First-principles data

B3LYP-D4/C-PCM with no outer waters gives aqueous [Zr(C2H4NO2)(OH)(H2O)4]²⁺ (pentagonal bipyramidal, singlet, ligand bound by 1 O on N and 1 carbonyl O, protonated at amide N; ligand, in any protonation state: acetohydroxamate) a bond length from Zr to the ligand's O on N of 2.117 Å, a bond length between zirconium and the ligand's carbonyl O of 2.174 angstrom, a Zr–OH distance of 1.932 angstrom, a shortest Zr–OH2 bond length of 2.248 angstrom and a Zr–H2O bond length (max) of 2.304 angstrom.